First-principles data

r²SCAN-D4//ωB97X-D3(BJ) run on gaseous POBr, name: bromooxophosphorus (remark: not checked against measurements) finished: vertical ionization energy = 10.65 eV, adiabatic ionisation potential (AIP) = 10.45 eV, electron affinity at the fixed neutral geometry = 1.28 eV, adiabatic electron affinity = 1.64 eV, VDE of the anion = 1.86 eV
CCSD(T)//ωB97X-D3(BJ) run on gaseous P(O)H, name: hydridooxophosphorus (remark: not checked against measurements) finished: vertical ionization energy = 10.40 eV, adiabatic ionisation potential (AIP) = 10.35 eV, electron affinity at the fixed neutral geometry = 0.85 eV, adiabatic electron affinity = 1.00 eV, VDE of the anion = 1.05 eV
ωB97M-V//ωB97X-D3(BJ) run on gaseous Y(OMe), name: methoxoyttrium (remark: not checked against measurements) finished: vertical ionization energy = 6.09 eV, adiabatic ionisation potential (AIP) = 6.05 eV
r²SCAN-D4//ωB97X-D3(BJ) run on gaseous Ni(OH), name: hydroxonickel (remark: not checked against measurements) finished: vertical ionization energy = 8.40 eV, adiabatic ionisation potential (AIP) = 8.31 eV, electron affinity at the fixed neutral geometry = 1.15 eV
CCSD(T)//ωB97X-D3(BJ) run on gaseous NbMe2, name: dimethylniobium (remark: not checked against measurements) finished: vertical ionization energy = 6.92 eV, adiabatic ionisation potential (AIP) = 6.69 eV
CCSD(T)//ωB97X-D3(BJ) run on gaseous Se(vinyl)2, name: divinylselenium (remark: not checked against measurements) finished: vertical ionization energy = 8.24 eV, adiabatic ionisation potential (AIP) = 7.99 eV
r²SCAN-D4//ωB97X-D3(BJ) run on gaseous As(NCO)3, name: tris(isocyanato)arsine (remark: not checked against measurements) finished: vertical ionization energy = 10.14 eV, adiabatic ionisation potential (AIP) = 9.67 eV, adiabatic electron affinity = 1.72 eV, VDE of the anion = 3.62 eV
B2GP-PLYP-D3(BJ)//ωB97X-D3(BJ) run on gaseous AsH(iPr), name: hydrido(isopropyl)arsenic (remark: not checked against measurements) finished: vertical ionization energy = 8.32 eV, adiabatic ionization energy (rearranged cation) = 7.79 eV, electron affinity at the fixed neutral geometry = 0.89 eV, adiabatic electron affinity = 0.98 eV, VDE of the anion = 0.97 eV
PBE0-D3(BJ)//ωB97X-D3(BJ) run on gaseous NbMe5, name: pentamethylniobium (remark: not checked against measurements) finished: vertical ionization energy = 8.73 eV, adiabatic ionisation potential (AIP) = 7.71 eV, electron affinity at the fixed neutral geometry = 0.52 eV, adiabatic electron affinity = 0.82 eV, VDE of the anion = 1.09 eV
r²SCAN-D4//ωB97X-D3(BJ) run on gaseous ZnMe(CH2SiMe3), name: methyl(trimethylsilylmethyl)zinc (remark: this method's mean absolute error is over its lab check's limit) finished: vertical ionization energy = 8.51 eV
ωB97M-V//ωB97X-D3(BJ) run on gaseous SiMe3(OMe), name: methoxytrimethylsilane (remark: not checked against measurements) finished: vertical ionization energy = 9.80 eV, adiabatic ionisation potential (AIP) = 9.21 eV
B2GP-PLYP-D3(BJ)//ωB97X-D3(BJ) run on gaseous Si(SiH3)Cl2, name: dichloro(silyl)silicon (remark: not checked against measurements) finished: vertical ionization energy = 8.21 eV, electron affinity at the fixed neutral geometry = 1.56 eV, adiabatic electron affinity = 2.37 eV, VDE of the anion = 3.02 eV